Computed values

Q: What does r²SCAN give for tetragonal BaPtIn3(100) surface (I4mm) (9.5 Å thick)?
A: The workfunction is 3.61 eV.

Task: estimate the HSE06 result for tetragonal Ti2Ge (P4/nmm).
Answer: density of electronic states g(E) within roughly 0.2 eV on either side of the Fermi level 0.646 states/eV per atom

Task: estimate the HISS result for cubic Sc6In2N(111) surface (Fm-3m) (5.1 Å thick) (remark: doubtful: it includes the strain energy of another functional's geometry).
Answer: surface energy γ 1.26 J/m2

Q: What does HSEsol give for a neutral Ge antisite on the Sn site in monoclinic SnGe3SeTe3 (Cm) (48-atom host supercell)?
A: The calculated maximum gap around the Fermi energy is 0.503 eV and the calculated energy of the lowest unoccupied state relative to the highest occupied state is 0.503 eV.

Task: estimate the HSE06 result for tetragonal LaPdGe2Si(100) surface (I4mm) (11.1 Å thick).
Answer: workfunction 3.90 eV

Q: What does r²SCAN give for a neutral Sc antisite on the Au site in trigonal Sc2AuGa3 (P3m1) (36-atom host supercell)?
A: The mean outward relaxation of the nearest neighbours around the defect is 0.011 angstrom and the largest atomic shift in the host crystal is 0.262 angstrom.

Q: What does r²SCAN give for Ag replacing Mg (next to 6 Mg and 8 Y) in tetragonal Mg3Y4Ga (P4/mmm) (substitution level 1/12)?
A: The density of electronic states g(E) within roughly 0.4 eV on either side of the Fermi level is 0.817 states/eV per atom.

Q: What does PBEsol+DMFT give for tetragonal Ti2Mn2Co2GaAl (P-4m2)?
A: The maximum long-time d-shell magnetic moment in the paramagnetic phase is 1.647 μ_B and the instantaneous d-shell moment (maximum over sites) is 2.411 μ_B.